crystal	symmetry	theory	result
PrOBr	P4/nmm	r2SCAN+rVV10	rms displacement along one axis at 298 K (Pr) 0.078 Å; rms displacement along one axis at 298 K (O) 0.085 Å; rms displacement along one axis at 298 K (Br) 0.103 Å
Mg5 O6 V1	C2/m, monoclinic	r2SCAN+U	rms displacement along one axis at 298 K (Mg) 0.064 Å; rms displacement along one axis at 298 K (V) 0.054 Å; rms displacement along one axis at 298 K (O) 0.063 Å
Mg1 O2 Zn1	Pna21, orthorhombic	r²SCAN	rms displacement along one axis at 298 K (Mg) 0.080 Å; rms displacement along one axis at 298 K (Zn) 0.082 Å; rms displacement along one axis at 298 K (O) 0.081 Å
Ag1 Au1 Se4	P2/c, monoclinic	r²SCAN	rms displacement along one axis at 298 K (Ag) 0.155 Å; rms displacement along one axis at 298 K (Au) 0.105 Å; rms displacement along one axis at 298 K (Se) 0.114 Å